DFT results

DFT-LDA predicts that monoclinic As2 Ga3 N4 Sb3 in Cm (remark: doubtful: it includes the strain energy of another functional's geometry) has an E_f of 0.14 eV/atom.

PBE+D3(BJ) predicts that monoclinic Al1 Ga2 In1 O6 in Cm (remark: doubtful: it includes the strain energy of another functional's geometry) has an E_f of -2.06 eV/atom.

SCAN gives orthorhombic Ge1 O4 Zr1 in Cmmm an E_f of -2.73 eV/atom.

MS2 gives hexagonal Se1 V1 in P63/mmc (remark: not the ground state; doubtful: it includes the strain energy of another functional's geometry) an E_f of -0.83 eV/atom.

PET-OMat-S (machine-learned potential) predicts that orthorhombic Hg1 Li1 Te1 in Pnma has an E_f of -0.45 eV/atom.

MACE-MPA-0 (machine-learned potential) gives cubic Ba1 Ca1 O6 Sb1 Y1 in F-43m an E_f of -2.73 eV/atom.

MACE-MPA-0 (machine-learned potential) predicts that LiP2VSe6 in C2 (remark: doubtful: it includes the strain energy of another functional's geometry) has an E_f of -0.45 eV/atom.

PET-MAD-S 1.6+D3(BJ) (machine-learned potential) predicts that orthorhombic Al4 As5 Ga1 in Imm2 has an E_f of -0.57 eV/atom.

DFT (PBEsol) gives cubic Cd1 Cu1 Eu1 Pd1 in F-43m an E_f of -0.28 eV/atom.

DFT (PBEsol) gives Sn2GeSi in Pm an E_f of 0.10 eV/atom.

rev-vdW-DF2 gives tetragonal Cd1 O2 Sn1 in P4/nmm an E_f of -1.03 eV/atom.

revPBE predicts that rhombohedral C1 Si1 Zr2 in R-3m has an E_f of -0.74 eV/atom.

MS2 gives beta-Sn3N4 (remark: doubtful: it includes the strain energy of another functional's geometry) an E_f of 0.20 eV/atom.

DFT (PBE) predicts that TiNbN2 in P-6m2 (remark: doubtful: it includes the strain energy of another functional's geometry) has an E_f of -1.26 eV/atom.

DFT (PBE) predicts that orthorhombic Li2 Ta1 Ti1 in Pmm2 has an E_f of 0.33 eV/atom.

DFT (PBEsol) predicts that trigonal Au1 In2 Sb3 in P-3m1 has an E_f of -0.04 eV/atom.

PET-OMAD-S (machine-learned potential) gives trigonal As1 Bi1 I1 P1 in P3m1 (remark: doubtful: it includes the strain energy of another functional's geometry) an E_f of -0.01 eV/atom.

MACE-MPA-0 (machine-learned potential) gives orthorhombic Ba3 O9 Pb1 Ti2 in Cmmm an E_f of -2.73 eV/atom.

DFT (PBE) predicts that orthorhombic C1 Co10 Pb3 Pr1 in Fmm2 has an E_f of 0.17 eV/atom.

PBE+D3(BJ) gives monoclinic Bi1 Sb1 Se1 Te2 in P2/m an E_f of -0.25 eV/atom.

PBEsol+D3(BJ) gives InGa2AlS6 in R3 (remark: doubtful: it includes the strain energy of another functional's geometry) an E_f of -0.84 eV/atom.

r2SCAN meta-GGA gives In2AuCl3 in P-3m1 an E_f of -0.57 eV/atom.

optB88-vdW predicts that hexagonal Au2 Si1 in P63/mmc (remark: doubtful: it includes the strain energy of another functional's geometry) has an E_f of 0.29 eV/atom.

DFT (PBEsol) gives tetragonal Al2 Nb1 O12 Sr4 Ta1 in I4/mmm (remark: doubtful: it includes the strain energy of another functional's geometry) an E_f of -3.11 eV/atom.